Computed values

DFT (r2SCAN) gives La₂CdIn [Fm3̄m] a volume of 30.9 Å³ per atom.